Computed values

Y2Al2I (P63/mmc) was studied in DFT (PBEsol), where its line resistivity at 8 nm linewidth and 300 K (square cross-section) equals 36.4 uOhm cm.